First-principles data

r2SCAN+D3(BJ)-ATM predicts that tetragonal LiO2Y has a formation energy of -3.19 eV/atom.

optB88-vdW gives Ba3GeN (#221) a formation energy of -0.55 eV/atom.

r2SCAN meta-GGA gives Ba3Sn2SrTe6 (#8) a formation energy of -1.44 eV/atom.

RPA@r2SCAN gives CsH4In (#216) a formation energy of -0.07 eV/atom.

DFT-LDA predicts that MgAl2S4 (R-3m) has a formation energy of -1.29 eV/atom.

r2SCAN+D3(BJ) predicts that AgAsCa4 (#10) has a formation energy of -0.52 eV/atom.

HSE06 hybrid DFT predicts that AgCaCdIn (#216) has a formation energy of -0.30 eV/atom.

PET-OMAD-S (machine-learned potential) predicts that Ir3S8 (#148) has a formation energy of -0.45 eV/atom.